Computed values

According to evGW0@r²SCAN, AuCuBi₂O₂S₂ (P4̄m2, #115) has a calculated lowest direct bandgap of 1.181 eV and a median energy of optical excitations of 4.708 eV.

At the DD-RSH-CAM level, Si24H56BiI9N4 (P-1) shows a calculated lowest direct bandgap of 4.087 eV.

According to WC, a sheet of As₄S₃Te₃ has a calculated lowest direct bandgap of 1.016 eV.

At the MN12-SX level, CrRuP (Pnma, #62) ((001) in-plane biaxial strain of +2.4%) shows a calculated lowest direct bandgap of 0.619 eV and a maximum site-projected spin moment of 3.674 μ_B.

According to N12, Cd2HfTiO6 (R3) (+1.5% uniaxial strain along [0001]) has a calculated lowest direct bandgap of 3.232 eV.

According to DFT-HSE06, Cu₂TiS₃ (Cc, #9) (at the lattice parameters of Cu₂SnS₃) has a calculated lowest direct bandgap of 1.607 eV.

At the PBE0 level, PbZn₄S₅ (I4̄m2, #119) shows a calculated lowest direct bandgap of 3.065 eV.

At the revPBE0 level, As₄Se₂S₃ (C2/c, #15) shows a calculated lowest direct bandgap of 2.312 eV and a median energy of optical excitations of 5.628 eV.